Q: What does a collision-limit estimate on ωB97M-V//PBE0-D3(BJ) give for the gas-phase reaction TaCl(OH)4 → TaCl(OH)3 + OH (remark: not checked against measurements)?
A: The log10 k∞ (s⁻¹), upper bound, 200 °C is -31.3, the log10 k∞ (s⁻¹), upper bound, 300 °C is -22.4 and the log10 k∞ (s⁻¹), upper bound, 400 °C is -16.2.

Task: estimate the transition-state theory on HSE06-D3(BJ)//r2SCAN+rVV10 with a ωB97M-V cluster correction result for the etch step Cl2(g) → Cl (held as an anion, near the surface but with no covalent bond to it) + Cl (on the site's own Si and its neighbour Ge), with the surface's Si-Ge parted (the first reaction of Cl2 near the Si-Si back bond of (*Ge)(*GeCl)(*Si)SiCl) on Si0.5Ge0.5(100)-(2×1) with one Cl per dimer atom (1.22 nm² surface cell) (remark: r2SCAN+rVV10 missed its lab check on barriers; another bond may react more easily; one random arrangement of the alloy).
Answer: log10 of the rate per vacant site in s⁻¹ for barrier crossing from the gas phase, 1 Torr and 25 °C -10.8, log10 of the rate per vacant site in s⁻¹ for barrier crossing from the gas phase, 1 Torr and 250 °C -5.1, log10 of the rate per vacant site in s⁻¹ for barrier crossing from the gas phase, 1 Torr and 600 °C -1.9, log10 of the rate constant (s⁻¹) from the adsorbed state at 25 °C -3.6 and log10 of the rate constant (s⁻¹) from the adsorbed state at 250 °C 3.0

Q: What does HSE06 ΔSCF give for an O atom (bonded to 2 Si at 1.63 Å with an angle of 128°; 3.4 Å from the defect's centre; 4.7 Å into the amorphous SiO2 from the interface) at a Si dangling bond (backed by three O) (charge 0; spin moment 1 μB; 3.1 Å into the amorphous SiO2 from the interface) in a stack of SiO2 on Si(001) (remark: atoms' shifts narrowly missed their lab check; one small model of the interface; the mean of any spin-split line)?
A: The O 1s core-level shift with respect to the mean binding energy in the interior of a-SiO2 without the defect is 0.00 eV.

Task: estimate the PBEsol result for a vacant Al site on the Al–Au-terminated (10-1) surface of the P21/m phase of AuAl (ideal bulk cut, most stable termination, unit cell with β = 92°) (remark: not checked against measurements; a lower form of the defect may exist; may depend on the cell's size; this ideal face wouldn't be stable in equilibrium).
Answer: effective formation energy for the stoichiometric composition of the bulk at 300 °C, relative to that bulk 0.83 eV

Q: What does r2SCAN on r2SCAN+rVV10 geometries give for a surface Ni atom (bonded to 4 Si, and to Xe of the adsorbate; 0.1 Å above the adsorbate-free surface's top heavy atom) beside reacted XeF2 (split into Xe (on Ni) and 2 × F (on Si)) on bare NiSi(010), in the setting Pnma, whose b is the shortest axis (coverage 0.89 per nm²) (remark: the thin slab distorts; the surface is metastable, as it has a lower form; other products may be lower)?
A: The Bader effective charge of nickel in the ground state is -0.46 e and the net Bader charge of the core-ionized nickel atom, core-hole charge included is -0.06 e.

Task: estimate the ωB97M-V//ωB97X-D3(BJ) result for gaseous MoF4(OH)⁻ (triplet, anion of: tetrafluoro(hydroxo)molybdenum) (remark: the singlet is spin-contaminated, so the true gap is probably about twice this).
Answer: ΔE_elec(singlet − triplet) 0.37 eV

Q: What does r2SCAN give for an O atom (bonded to 4 In at 2.16 to 2.32 Å) (the lower in coupling of 2 such) in amorphous oxide of In and Zn in the atomic ratio 5:1 (non-defective cell, melt-quench realization 2) (remark: such values missed their lab check; a learned potential made the glass)?
A: The C_Q (e²qQ/h) of ¹⁷O is -3.01 MHz and the EFG asymmetry parameter η is 0.37.

Task: estimate the r2SCAN result for Si-site-doped SiGe (F-43m) with 8.7×10²⁰ P atoms per cm³ (3.7% of that sublattice) (chemically ordered alloy, periodic neutral impurities, r2SCAN lattice of the undoped host, spin-orbit coupling neglected) (remark: the same calculation in HSE06 missed its lab check).
Answer: rigid-band conductivity effective mass of the pure host at the same free-electron density 0.377 m0 and bare plasma frequency ωp of the pristine host under rigid-band n-type doping to the same carrier density 1.78 eV

Task: estimate the a mean-field microkinetic model on optB88-vdW//rev-vdW-DF2 (worse than guessing on published processes) result for the three-pulse thermal ALD process for RuAl with Ru3(CO)12 first, AlCl3 second and H2 third on Al-terminated RuAl(100) (doses: 10 Pa for 2 s then 100 Pa for 10 s then 100 Pa for 10 s, with 5 s purges) (remark: this model missed its lab check; growth from the precursor alone may be false; the model has no sink for the precursor's carbon, so any that stays limits growth; self-limited growth, off the film's composition, with solid C favoured; not yet steady).
Answer: net number of Al atoms deposited per unit area per cycle at 400 °C 0.0066 atoms/nm² and net number of Ru atoms deposited per unit area per cycle at 400 °C 0.35 atoms/nm²

Q: What does PBEsol ΔSCF on r2SCAN+rVV10 geometries give for an O atom (in C10H12HfLaO3; bonded to Hf and La; accepting an H bond from O) of the adsorbed product of the step Hf-O-H* + LaCp3 → Hf-O-La(C5H5)2* + CpH (earlier: HfCl4 binds at O-H and loses Cl as HCl, then H2O replaces the grafted group's Cl with OH, releasing HCl (three times)) on α-cristobalite SiO2(101) with 4.9 single silanols per nm² (coverage 0.61 per nm²) (remark: not checked against measurements; the product may have lower forms)?
A: The oxygen 1s core-electron binding energy shift (ΔCEBE) from O bonded to 2 H in gaseous H2O is -4.22 eV.

Task: estimate the HSE06 (relaxed in HSE06) result for interstitial H in amorphous In2O3 (mean over sites) (remark: a learned potential made the glass; probably too shallow; leaves out levels buried in the valence band, so may be too shallow).
Answer: EKS − E_CBM for the occupied H level, q = -1 -1.61 eV

Task: estimate the ωB97M-V//ωB97X-D3(BJ) result for the gas-phase ion-pair formation e⁻ + Hf(NH2)3 → Hf(NH2)2⁺ + NH2⁻ + e⁻ (remark: not checked against measurements).
Answer: reaction threshold energy from thermochemistry at 0 K 9.94 eV

Task: estimate the transition-state theory on ωB97M-V//r2SCAN+rVV10 result for the reaction [CHO2]* + Mo(CO)6 → [CHO2]Mo(CO)5* + CO at a full inhibitor layer of HCOOH (bound by HCOOH + NH2* → CHO2* + NH3; 4.3 per nm²) on amorphous Si3N4 with 4.3×10¹⁴ cm⁻² NH2 and 4.3×10¹⁴ cm⁻² NH (A = 1.16 nm², P = 10 Pa) (remark: not checked against measurements; an unconfirmed saddle; its edge-sharing tetrahedra may be unusually reactive; one patch of a glass that a learned potential made; the slab has a lower form; with estimated vibrations).
Answer: Arrhenius activation energy of the reaction from the adsorbed state at 250 °C 1.35 eV, log10 of the forward rate constant from the adsorbed state (s⁻¹) at 250 °C 0.0, log10(k_rev/s⁻¹) at 250 °C 6.8 and log10 of the probability of reaction per gas-surface collision at 250 °C -11.6

Task: estimate the LDA on r2SCAN+rVV10 geometries result for a (001)-oriented SrVO3/P4mm-BaTiO3/SrVO3 heterostructure with VO2-terminated electrodes under short-circuit boundary conditions (17 cation layers, BaO-terminated, cubic perovskite SrVO3 strained to match the film, abrupt interfaces, single domain) (remark: the same calculation in HSE06 missed its lab check; carriers spilled into the film in r2SCAN+rVV10, so barriers and fields reflect a pinned band edge, not the interface).
Answer: n-type SBH (polarization away from the interface) 0.36 eV, Schottky barrier for electrons ΦBn (P toward the contact) -0.18 eV, hole Schottky barrier height with polarization pointing away from the interface 1.41 eV and hole barrier Φh at the interface with positive bound polarization charge 1.94 eV

Q: What does r2SCAN give for a Zn atom (bonded to 3 O and 1 H; to 4 O without the defect; 1.77 Å from the defect) at an O vacancy holding one H (charge +1; as H on metal; the missing O was bonded to 2 Ga and 1 Zn; nearest metals Ga at 1.9 Å, Zn at 1.9 Å, Ga at 2.4 Å, Ga at 3.7 Å and Zn at 3.9 Å) in amorphous InGaZnO_x (In/Ga/Zn molar ratio 1/3/2) (remark: not checked against measurements; a learned potential made the glass; without the cell's charged background, about 0.2 eV higher per unit of positive charge; with the core hole its sign may differ)?
A: The initial-state chemical shift of the Zn 1s binding energy from its mean in the defect-free film is 0.80 eV and the initial-state Zn 1s core-level binding energy shift relative to the same atom in the defect-free structure is 0.88 eV.

Task: estimate the LAK + Boltzmann transport result for the aluminum-terminated (100) face of theta-phase CuAl2 after adsorption of one hydrogen atom per cell (cut leaving the top layer 1.09 Å over a (Al) layer, lateral cell area 115 Å²) (remark: the same calculation in r2SCAN missed its lab check on pure metals; the bare face reconstructs in this cell).
Answer: 1 - p (0 for a specular surface) 0.484, (ρ_film − ρ0)·t/2 for a thick film with two identical surfaces, averaged over current directions 7.20 μΩ cm nm, thickness-normalized surface resistivity contribution, Δρ·t per surface, thick film, [001] current direction 6.04 μΩ cm nm, thickness-normalized surface resistivity contribution, Δρ·t per surface, thick film, [010] current direction 8.36 μΩ cm nm, effective diffuse-scattering area per defect 0.3 Å² and defect contribution to resistivity times film thickness, relative to the clean surface and normalized to 1 defect/nm² 0.04 μΩ cm nm

Task: estimate the LAK on r2SCAN geometries result for an O atom (bonded to 2 In and 1 Ga; 3.17 Å from the defect) at an O vacancy holding one H (charge -1; as H on metal; the missing O was bonded to 2 In and 1 Ga; nearest metals In at 1.8 Å, Ga at 2.1 Å, In at 2.4 Å, In at 3.5 Å and Ga at 3.5 Å) in a-InGaZnO4 obtained at a quenching rate of 270 K ps⁻¹ (remark: such values missed their lab check; a learned potential made the glass; it may ionize in a larger cell; metals trap two of the electrons, and in HSE06 such forms are almost never as stable as charge +1).
Answer: C_Q (e²qQ/h) of ¹⁷O 4.22 MHz

Task: estimate the r2SCAN+rVV10//rev-vdW-DF2 result for the reaction Ru(EtCp)(dmpd)* → Ru(CH3C(CH)CHC(CH2)CH3)(EtCp)* + H* on Ru(0001) precovered with 3.8 NH per nm² (1.59 nm² cell, dmpd: 2,4-dimethylpentadienyl) (remark: the same calculation in rev-vdW-DF2 missed its lab check on clean surfaces' barriers; any barrier to entering the layer is left out).
Answer: energy of the activated complex relative to the reactant in the gas phase -0.65 eV

Task: estimate the transition-state theory on RPBE with PBEsol's prefactor result for an individual Cu atom on the (100) surface of Mo (remark: the same calculation in r2SCAN+rVV10 missed its lab check on barriers; probably depends on the cell's size; the prefactor is assumed, and may be tenfold off).
Answer: per-path rate constant for adatom exchange with a surface atom at 25 °C 1.4e-06 s⁻¹, per-path rate constant for adatom exchange with a surface atom at 100 °C 0.0071 s⁻¹, per-path rate constant for adatom exchange with a surface atom at 250 °C 120 s⁻¹ and per-path rate constant for adatom exchange with a surface atom at 400 °C 27000 s⁻¹

Q: What does r2SCAN-D4//ωB97X-D3(BJ) give for the gas-phase dissociation Nb(OEt) → Nb + OEt (remark: not checked against measurements; a structure keeps a stray imaginary mode)?
A: The energy required to break the bond at T = 0 K is 4.05 eV.

Q: What does r2SCAN give for LuMo6S8 (R-3) (r2SCAN structure)?
A: The ballistic conductance per unit area across the (0001) plane is 0.253 ×10¹⁵ S/m², the ballistic conductance per unit area across the (10-10) plane is 0.0931 ×10¹⁵ S/m², the ballistic conductance per unit area across the (11-20) plane is 0.0931 ×10¹⁵ S/m² and the ballistic conductance per unit area across the (10-11) plane is 0.166 ×10¹⁵ S/m².

Task: estimate the a collision-limit estimate on r2SCAN-D4//PBE0-D3(BJ) result for the gas-phase reaction TeMeCl → TeCl + Me (remark: not checked against measurements; spin-orbit coupling is treated only roughly).
Answer: log10 k∞ (s⁻¹), upper bound, 200 °C -5.2, log10 k∞ (s⁻¹), upper bound, 300 °C -1.4 and log10 k∞ (s⁻¹), upper bound, 400 °C 1.4

Task: estimate the r2SCAN result for Mg on Hf's site next to interstitial H in monoclinic HfO2 (P21/c) (in its lowest form at each charge) (remark: the pair may not be bound; not checked against measurements).
Answer: E(−1/−3) - E_VBM 3.90 eV, pressure coefficient of the (-1/-3) transition level relative to the valence band maximum 22 meV/GPa and pressure coefficient of EC − ε(-1/-3) -16 meV/GPa

Q: What does r2SCAN give for wurtzite Al0.83Sc0.17N with Lu on 12.5% of the cation sites (stress-free, one quasi-random Al34Sc8Lu6N48 cell) (remark: the same calculation in r2SCAN+rVV10 missed its lab check)?
A: The squared thickness-mode coupling factor k_t² is 16.2 %.